First-principles data

The reaction O-SiH2(NEt2)* + H2O2 → O-SiH2(OOH)* + HNEt2 (co-reactant's ligand exchange; following O-H* + SiH2(NEt2)2 → O-SiH2(NEt2)* + HNEt2; the grafted Si is bonded to one O of the surface) on OH-terminated α-cristobalite SiO2(101) with 4.9 OH nm⁻² as single silanols (1.63 nm² surface cell) was studied in transition-state theory on r²SCAN+rVV10 (remark: this method missed its lab check on barriers; other bonds change too), where its decadic logarithm of the unimolecular rate constant (s⁻¹) for reaction of the adsorbed complex at 400 °C equals 10.7.
Within transition-state theory on rev-vdW-DF2//r²SCAN+rVV10, the etch step (*N)2(*NH)SiCl + HF(g) + H2O(g) → (*N)2SiClF···*NH2 + H2O(g) (HF adding across the Si-N back bond (to *NH), with H2O as the proton's relay) on β-Si3N4(0001) with 6.0 NH2 and 6.0 NH per nm² (1.50 nm² cell) (remark: r2SCAN+rVV10 missed its lab check on barriers) is found to have a decadic logarithm of the barrier-crossing rate constant in s⁻¹ from the adsorbed state at 25 °C of -13.1, a decadic logarithm of the barrier-crossing rate constant in s⁻¹ from the adsorbed state at 250 °C of -2.2 and a decadic logarithm of the barrier-crossing rate constant in s⁻¹ from the adsorbed state at 600 °C of 3.7.